Computed values

zinc blende ZnO (unstrained) was studied in DFT (LDA) (remark: not checked against measurements), where its energy relative to the wurtzite phase equals 13.2 meV per formula unit.
Within DD-RSH-CAM, a Cr atom occupying a Mo lattice site in rhombohedral molybdenum disulphide (remark: this method missed its lab check on levels) is found to have an emission width at 300 K (electron capture at charge 0) of 0.19 eV.
Within LAK on r²SCAN geometries, a Ga atom (bonded to 4 O; 3.30 Å from the defect) at an O vacancy holding one H (charge -1; as H on metal; the missing O was bonded to 1 Ga and 2 Zn; nearest metals Zn at 1.6 Å, Zn at 1.7 Å, Zn at 2.1 Å, Zn at 2.2 Å and Zn at 3.3 Å) in amorphous In-Ga-Zn oxide (In:Ga:Zn = 1:1:4) (remark: such values missed their lab check; a learned potential made the glass; it may ionize in a larger cell; metals trap two of the electrons, and in HSE06 such forms are almost never as stable as charge +1; includes a lasting rearrangement of the glass) is found to have a quadrupole coupling C_Q of ⁷¹Ga of -7.5 MHz.
RuO4 adsorbed on a full inhibitor layer of butanal (bound by butanal → C4H7O* + ½ H2; 3.8 per nm²) on bare Ru(0001) surface (A = 1.57 nm² per cell) was studied in transition-state theory on optB88-vdW//r²SCAN+rVV10 (remark: not checked against measurements; it binds more strongly between the inhibitors; the adsorbed precursor is ionized, so this holds only at about one per cell; with estimated vibrations), where its Arrhenius activation energy of molecular desorption (250 °C) equals 0.98 eV, its log10 of the rate constant of molecular desorption in s⁻¹ (150 °C) equals 3.7, its log10 of the rate constant of molecular desorption in s⁻¹ (250 °C) equals 6.0 and its log10 of the rate constant of molecular desorption in s⁻¹ (350 °C) equals 7.5.